Computed values

Ge(111) with one Br bonded to every outermost Ge atom, etch step (*Ge)3GeBr + H2O(g) → (*Ge)2GeBr(OH) + *GeH (H2O breaking the Ge-Ge back bond), 1.25 nm² supercell
functional: r2SCAN+rVV10
remark: this method missed its lab check on barriers
activation barrier (from the adsorbed state): 2.63 eV
transition-state energy (relative to the separated reactants): 2.46 eV
reverse barrier: 1.15 eV
overall barrier (largest rise from any state to a later one): 2.63 eV

(101)-oriented alpha-cristobalite SiO₂ with a surface concentration of 4.9 NH₂/nm2, reaction N-H* + ZrCp(NMe2)3 → N-Zr(C5H5)(NMe2)2* + HNMe2 (first ligand exchange), cell area 1.63 nm²
functional: HSE06-D3(BJ)//r2SCAN+rVV10
remark: r2SCAN+rVV10 missed its lab check on barriers; the surface is metastable, as it has a lower form
activation barrier (from the adsorbed state): 0.49 eV
transition-state energy (relative to the separated reactants): -0.47 eV
reverse barrier (from the adsorbed products): 0.52 eV
overall barrier (largest rise from any state to a later one, desorption included): 0.49 eV

clean GaN(11-20), reaction AsH3(g) → AsH2* + H* (dissociative adsorption; AsH2 goes to the Ga atom and H to the N atom) at two bonded surface atoms (bare Ga and bare N), 1.14 nm² cell
functional: r2SCAN+rVV10
remark: this method missed its lab check on barriers; a higher saddle may lie on the way
activation barrier (from the adsorbed state): 1.11 eV
transition-state energy (relative to the separated reactants): 0.24 eV
reverse barrier: 2.05 eV

Si(110), with one H on each top Si atom, etch step (*Si)(*SiH)2Si(CH3) + HCl(g) → (*Si)(*SiH)SiCl(CH3) + *SiH2 (HCl breaking the Si-Si chain bond), 1.25 nm² cell
functional: rev-vdW-DF2//r2SCAN+rVV10
remark: r2SCAN+rVV10 missed its lab check on barriers
activation barrier (from the adsorbed state): 1.70 eV
transition-state energy (relative to the separated reactants): 1.53 eV
reverse barrier: 0.35 eV
overall barrier (largest rise from any state to a later one): 1.70 eV

otherwise hydrogen-terminated diamond(110), reaction CH3* + H* → CH4(g) (recombinative desorption) at two bonded surface atoms (C-CH3 and C-H), 1.07 nm² supercell
functional: rev-vdW-DF2//r2SCAN+rVV10
remark: r2SCAN+rVV10 missed its lab check on barriers; a higher saddle may lie on the way; the saddle covers only part of the step
activation barrier (from the start of the path): 2.97 eV
reverse barrier (from the adsorbed products): 1.21 eV

pristine AlN(101̄0) surface, reaction N2H4 → NHNH2* + H* (dissociative adsorption), 0.93 nm² supercell
functional: RPBE//r2SCAN+rVV10
remark: r2SCAN+rVV10 missed its lab check on barriers
activation barrier (from the adsorbed state): 0.06 eV
transition-state energy (relative to the separated reactants): -1.70 eV
reverse barrier: 0.70 eV

hydroxylated Al₂O₃(0001) of the α phase, with 15.3 bridging OH groups per nm², reaction O-H* + (O)2WF4* → (O)3WF3* + HF (later ligand exchange; following O-H* + WF6 → O-WF5* + HF and then O-H* + O-WF5* → (O)2WF4* + HF; the grafted W is bonded to two O and one OH of the surface), cell area 1.37 nm²
functional: rev-vdW-DF2//r2SCAN+rVV10
remark: r2SCAN+rVV10 missed its lab check on barriers
activation barrier: 0.63 eV
reverse barrier (from the adsorbed products): 0.26 eV
overall barrier (largest rise from any state to a later one, desorption included): 0.85 eV

NH₂/NH-terminated a-Si₃N₄ (4.3 NH₂ nm⁻², 4.3 NH nm⁻²), etch step (*N)3SiF + HF(g) + H2O(g) → (*N)2SiF2 + *NH + H2O(g) (HF breaking the Si-N back bond, with H2O as the proton's relay), cleavage of the 1.74 Å bond of the Si initially coordinated by F at 1.61 Å and N at 1.74, 1.74 and 1.75 Å, cell area 1.16 nm²
functional: rev-vdW-DF2//r2SCAN+rVV10
remark: r2SCAN+rVV10 missed its lab check on barriers; a higher saddle may lie on the way; a lower path may exist; its edge-sharing tetrahedra may be unusually reactive; one patch of a glass that a learned potential made; one site of one small amorphous model; the surface is metastable, as it has a lower form
activation barrier (from the adsorbed state): 2.17 eV

(001)-oriented GaAs with a clean c(4×4)α surface, reaction PH2C(CH3)3(g) → PHC(CH3)3* + H* (dissociative adsorption; PHC(CH3)3 goes to the Ga atom and H to the As atom) at the two atoms of one dimer (bare Ga and bare As), dimer in the middle position of its block, in-plane cell area 1.28 nm²
functional: r2SCAN+rVV10
remark: this method missed its lab check on barriers
activation barrier (from the adsorbed state): 1.52 eV
transition-state energy (relative to the separated reactants): 0.16 eV
reverse barrier: 0.85 eV